r2SCAN gives a Zn atom (bonded to 4 O and 1 H; to 4 O without the defect; 1.99 Å from the defect) at an O vacancy holding two H (charge 0; as two H on metals; the missing O was bonded to 2 In and 1 Zn; nearest metals In at 2.1 Å, In at 2.1 Å, Zn at 2.2 Å, In at 3.2 Å and Zn at 3.2 Å) in a-In–Ga–Zn–O with cation ratio In:Ga:Zn = 5:1:3 (remark: not checked against measurements; a learned potential made the glass; with the core hole its sign may differ) an initial-state Zn 1s binding energy relative to the average for zinc in the defect-free film of 0.14 eV and a Zn 1s BE shift (initial state only, same atom, defective minus pristine) of 0.04 eV. r²SCAN with HSE06 band edges predicts that Sn on La's site in hexagonal La2O3 (P-3m1) (remark: r2SCAN misplaces the host's 4f levels; the host's gap may be too narrow; this method missed its lab check) has a trap level Et − Ev (1+/1-) of 2.90 eV and a trap depth Ec − Et (1+/1-) of 2.39 eV. transition-state theory on r²SCAN+rVV10 predicts that the reaction Ru(chd)(CO)3 → Ru(chd)(CO)3* (between the inhibitors; Ru(chd)(CO)3 = tricarbonyl(1,3-cyclohexadiene)ruthenium) at a full inhibitor layer of pyridine (bound by pyridine → pyridine*; 2.5 per nm²) on bare Ru(0001) surface (1.57 nm² cell, gas at 10 Pa) (remark: not checked against measurements; from a constrained structure, not a true saddle; the inhibitors move aside, over an unknown barrier; the top may be a constrained point on the way into the layer; with estimated vibrations) has an Arrhenius parameter Ea for the rate constant from the adsorbed state at 250 °C of 1.02 eV, a log10(ν / s⁻¹) of the reaction out of the adsorbed state at 250 °C of 10.6, a lg(k/s⁻¹) for the reaction starting from the adsorbed state, 250 °C of 0.8, a log10 of the backward rate constant (s⁻¹) at 250 °C of -17.6 and a log10 of the reaction probability at 250 °C of -11.4. r²SCAN+rVV10 with HSE06 band edges predicts that La_As in arsenic triselenide (#12) (on the 4i site with 3 Se neighbours at a mean 2.47 Å) (remark: this method missed its lab check) has a stable dopant charge state q (the only one) of 0.00 e. RPBE ΔSCF on r²SCAN+rVV10 geometries gives a surface N atom (bonded to 4 Ti, and to Si of the adsorbate; 0.5 Å above the adsorbate-free surface's top heavy atom) beside intact adsorbed Si(nPr)Cl3 on clean TiN(100) slab (coverage 0.86 per nm²) (remark: its lab check passed, but had no case like this; at best metastable, as a reacted form is lower; a bond of the surface opens) a N 1s core-electron binding energy (CEBE) from EF on a scale anchored to one measured line of 397.29 eV and a N 1s BE shift from the substrate signal of 0.07 eV. PBEsol + transition-state theory with r²SCAN vibrations predicts that the Al-Ti compound Al2Ti (#65) (0.2 at.% excess Ti, with the a axis shorter than b) (remark: the same calculation in r2SCAN missed its lab check on diffusion in compounds; a lower path may exist) has an activation energy for net-transport (non-tracer) diffusion of Al along the c axis at 300 °C of 2.42 eV, a log₁₀ of the c-axis Al diffusivity for net mass transport (not the tracer diffusivity) in cm²/s at 100 °C of -35.2, a log₁₀ of the c-axis Al diffusivity for net mass transport (not the tracer diffusivity) in cm²/s at 300 °C of -23.8 and a log₁₀ of the c-axis Al diffusivity for net mass transport (not the tracer diffusivity) in cm²/s at 400 °C of -20.6. HSE06 on r²SCAN geometries predicts that a Ga atom (bonded to 4 O at 1.80 to 1.91 Å) in a-In–Ga–Zn–O with cation ratio In:Ga:Zn = 3:1:1 (defect-free, quenched sample 1) (remark: such values missed their lab check; a learned potential made the glass) has a C_Q(⁷¹Ga) of 19.7 MHz. r²SCAN+rVV10 predicts that wurtzite ZnO:In with 12.5% cation-site substitution and 6.25% of cation sites vacant for charge compensation (stress-free, one quasi-random Zn39In6O48 cell, single domain) (remark: not checked against measurements) has an elastic stiffness coefficient c11 (Voigt notation) of 168 GPa, an elastic stiffness coefficient c12 (Voigt notation) of 108 GPa, an elastic stiffness coefficient c13 (Voigt notation) of 88 GPa, an elastic stiffness coefficient c33 (Voigt notation) of 149 GPa and an elastic stiffness coefficient c44 (Voigt notation) of 33 GPa.